DFT results

Compound & Space group & Case & Theory & Remark & Work function [eV] & experiment \\
\hline
B2 CoFe(110) & #221 & d_slab = 10.0 Å & revPBE & - & 4.42 & - \\
β-diplatinum silicide(10-10) & - & d_slab = 16.9 Å & vdW-DF2 & - & 5.14 & Pt2Si (I4/mmm): work function = 5.6 eV \\
Sn (tin) & - & thin (111)-oriented layer, around 8 angstroms thick, outermost tin swapped out for silver & GGA-PBE & - & 4.16 & - \\
Co & Fm-3m & (001) surface, 5.2 Å film & GGA-PBEsol & - & 4.85 & Co (fcc, Fm-3m): work function = 5 eV \\
orthorhombic TiGeSi(110) & #22 & d_slab = 8.5 Å & GGA-PBE & - & 4.00 & - \\
cubic LiRh₂As(110) & #225 & d_slab = 8.3 Å & GGA-PBEsol & - & 4.14 & - \\
YPd2Sb2 & P4/nmm & (100) surface, 6.7 Å film & r2SCAN+rVV10 & - & 3.98 & - \\
hexagonal Na3Bi & P63/mmc & (0001) surface, 11.2 Å film & GGA-PBEsol & - & 3.73 & - \\
tetragonal RhAuPb₄(100) & #97 & d_slab = 10.7 Å & GGA-PBEsol & - & 3.85 & - \\
tetragonal WGe₂ (tungsten digermanide) & #139 & (100)-oriented surface, d_slab = 6.6 Å & r2SCAN+rVV10 & - & 4.97 & - \\
orthorhombic ZrTiSi₂(010) & #26 & d_slab = 5.1 Å & GGA-PBEsol & - & 3.98 & - \\
orthorhombic Ti₃Sn(001) & - & d_slab = 4.7 Å & GGA-PBE & - & 4.22 & - \\
hexagonal ZnAg₃(0001) & #194 & d_slab = 9.3 Å & LDA & doubtful & 4.97 & - \\
orthorhombic BaSi (barium monosilicide) & #63 & (001)-oriented surface, d_slab = 10.4 Å & GGA-PBE & - & 2.49 & - \\
Ta4WC5 & Immm & (010) surface, 8.8 Å film & GGA-PBEsol & - & 3.70 & - \\
Bi (bismuth) & - & thin (11-20)-oriented layer, around 9 angstroms thick, outermost bismuth swapped out for tin & PBE+SOC & - & 3.96 & - \\
Bi₃SbTe₆ & - & Sn replacing Bi (SnBi) (site 2 of 3) in a sheet, 1/6 substitution & HSE & doubtful & 5.16 & - \\
WMoN2 & P3m1 & (11-20) surface, 4.4 Å film & GGA-PBEsol & - & 3.71 & - \\
Mo₄SSeTe₆ & - & neutral Te-on-Mo antisite (TeMo) (next to 2 Mo, 1 Se and 5 Te) in a sheet, 24-atom supercell & r²SCAN & doubtful & 4.80 & - \\
SiC & R3m & (11-20) surface, 4.6 Å film & revPBE & - & 4.86 & SiC (hexagonal (listed as wurtzite), P63mc): work function = 4.4 eV \\
B20 manganese monosilicide(001) & - & d_slab = 8.9 Å & WC & - & 4.34 & - \\
monoclinic VReSi₄(100) & #12 & d_slab = 19.1 Å & GGA-PBEsol & - & 4.49 & - \\
tetragonal NbN (niobium nitride) & #109 & (110)-oriented surface, d_slab = 4.1 Å & GGA-PBEsol & - & 2.94 & NbN (phase not stated): work function = 3.92 eV \\
VO₂ (vanadium dioxide) & - & thin (100)-oriented layer, around 11 angstroms thick, outermost oxygen swapped out for selenium & WC & - & 5.31 & - \\